Calculated properties

| Crystal | Symmetry | Case | Method | Remark | Result | lab value |
|---|---|---|---|---|---|---|
| MgZnF4 | Cmmm | - | HSE06@PBE | - | computed lowest direct bandgap 7.787 eV | - |
| BaSrCdO3 | Imm2 | - | PBE | doubtful: it includes the strain energy of another functional's geometry | formation energy per atom -1.98 eV/atom | - |
| Ta5VN3 | Cm | - | r2SCAN | - | volume per atom 12.9 Å³/atom | - |
| CoSn | P63/mmc | - | r2SCAN | - | volume per atom 17.3 Å³/atom | - |
| BaPb2P2 | P-3m1 | - | r2SCAN | - | computed lowest direct bandgap 0.346 eV | - |
| WMoN | R3m | at 4.5 GPa | PBEsol | - | a-axis lattice constant 2.863 Å; lattice parameter c 14.85 Å; density 13.88 g/cm³; mean NN distance 2.133 Å; shortest Mo–X distance (X in the first shell) 2.132 Å; longest center-to-vertex distance in the Mo coordination polyhedron 2.132 Å | - |
| CuH2AsO4 | Pna2_1 | -1% uniaxial strain along [010] | PBE | - | longest center-to-vertex distance in the O coordination polyhedron 1.714 Å; mean lateral strain ε_lat 0.293 % | - |
| vanadium pentasulfide | Cmmm | started as Cmmm | LDA | - | DOS within ~0.2 eV of EF 0.587 states/eV per atom; spin polarisation near the Fermi level 13.24 %; maximum local spin moment 0.542 μ_B | - |
| W2SeTe3 | P3m1 | - | MACE-MPA-0 (machine-learned potential) | doubtful: it includes the strain energy of another functional's geometry | energy per atom referenced to the Imm2-ordered phase with 36% unlike pairs 3.559 meV/atom | - |
| Ge4N4SO | Cm | - | SCAN | - | directional harmonic mean hole mass ⟨1/mh*⟩⁻¹ 2.078 m_0 | - |
| WTaS3Se | P3m1 | - | PBE+D3(BJ) | - | volume per atom 18.7 Å³/atom | - |
| TiWAlC | P-6m2 | P-6m2 order with 0% unlike pairs | PBE | doubtful: it includes the strain energy of another functional's geometry | total energy with respect to the P-3m1-ordered phase 17.57 meV/atom | - |
| Ga2PAs | P3m1 | at 3 GPa | PBEsol | - | lowest q = 0 optical phonon frequency ν_opt (minus sign if imaginary) 58.31 cm^-1 | - |
| La2Ru3Fe3Si4 | P2/m | - | MACE-MPA-0 (machine-learned potential) | - | bulk elastic modulus 131 GPa | - |
| CuSn3O4 | Pmm2 | - | r2SCAN+D3(BJ) | - | DOS within ~0.2 eV of EF 0.207 states/eV per atom | - |
| NaInO2 | R-3m | on the lattice of AgInO2 | PBE+D4 | doubtful | lowest q = 0 optical phonon frequency ν_opt (minus sign if imaginary) 155.8 cm^-1 | - |
| Sr2HfPbO6 | P4/mmm | at 6 GPa | PET-OMat-S (machine-learned potential) | - | volume per atom 14.3 Å³/atom | - |
| wurtzite AlN | P63mc | - | GW (G0W0@PBE) | - | computed energy band gap 5.79 eV | band gap 6.2 eV (wurtzite, 300 K, direct) |
| GeSSe | P3m1 | - | r2SCAN+rVV10 | - | C33 34.70 GPa; C44 9.13 GPa; polycrystalline Poisson's ratio ν (Hill average) 0.251 | - |
| SnSSe | P-3m1 | -1.6% biaxial strain in the (0001) plane | LDA | - | volume per atom 22.6 Å³/atom | - |
| PbSi5N8 | I-4 | - | PBE | - | effective mass of electrons 0.49 m_0 | - |
| PtRhAl4 | P4/mmm | - | PBEsol | - | volume per atom 17.0 Å³/atom | - |
| manganese | Fm-3m | - | PBEsol | - | density 8.813 g/cm³; mean NN distance 2.446 Å; a-axis lattice constant 3.460 Å; average of the 12 shortest interatomic distances from the Mn site 2.446 Å | Mn (cubic): density 7.47 g/cm³ (293 K) |
| Ti2CN | P4/mmm | - | PBE | - | volume per atom 9.8 Å³/atom | - |
| Cs2FeO2 | Ibam | - | PBE+U | - | computed band gap on the k-point mesh, which may exceed the true gap (0 if below 0.1 eV) 1.00 eV | - |
| tungsten trioxide | Cmcm | -3% uniaxial strain along [100] | HSE06@PBE | - | computed lowest direct bandgap 3.086 eV | unstrained WO3 (P21/c): smallest direct gap 3.5 eV (direct optical gap, photoelectrochemical) |
| NbVZn6 | P4/mmm | - | SevenNet-0 (machine-learned potential) | without LO-TO splitting | highest phonon wavenumber at q = 0 (without LO–TO splitting) 232 cm^-1 | - |
| CuBiCl4 | C2/m | - | PBEsol0 | - | computed energy band gap 2.20 eV | - |
| Ir2Pd4Ge2Si | Pm | - | PET-OMat-S (machine-learned potential) | - | volume per atom 15.2 Å³/atom | - |
| Cd2SeTe | P-4m2 | - | PBEsol | - | volume per atom 31.1 Å³/atom | - |
| hexagonal zinc sulfide | - | - | AM05 | - | computed energy band gap 2.06 eV | band gap 3.91 eV (2H, 2 K, gap at Gamma) |
| GeSi5N8 | Pm | -1.5% uniaxial strain along [001] | PBE | - | a-axis lattice constant 7.726 Å; b 2.960 Å; lattice parameter c 7.625 Å; density 3.547 g/cm³; mean NN distance 1.744 Å; shortest Ge–X distance (X in the first shell) 1.806 Å | - |